Calculated properties

crystal	space group	system	method	calculated band gap [eV]
Ba4Se3Te	Pmmm	-	DD-r2SCANH	3.1
Li2MgZrSe4	P2/m	-	GW (G₀W₀@HSE06)	1.7
Ti2TaNb8 (001)	C2/m	thickness t = 12.3 Å	DFT-r2SCAN	0.0
AlNbO4	C2/c	-	LAK	3.3
ScPtSn	-	(10-10) film, about 8 Å thick, with Ni for the outermost Pt	DFT-HSE06	0.0
Ba2LaRh (101)	P4/nmm	thickness t = 12.0 Å	DFT-PBEsol	0.0
Zr3TiPd12	P-3m1	-	DFT-HSE06	0.0
LaAu	Pnma	(001) surface, 11.8 Å film	DFT-r2SCAN	0.0